First-principles data

| Crystal | Space group | Case | Theory | Isotropic ¹⁷O hyperfine coupling a [MHz] | Axial ¹⁷O hyperfine coupling b (A∥ = a + 2b) [MHz] | Quadrupole coupling eQVzz/h of ¹⁷O [MHz] | Net spin on the atom (in its Voronoi cell) [electrons] |
|---|---|---|---|---|---|---|---|
| monoclinic HfO2 | P21/c | Si on Hf's site next to W on Hf's site, charge 0, spin 1, about C1 symmetry, nucleus: O with 1 W at 2.05 Å and 2 Hf at 2.07 to 2.13 Å, 2.05 Å from the atom with the most spin | DD-PBE0 on HSE06 geometries | 2.28 | 2.16 | -2.85 | 0.059 |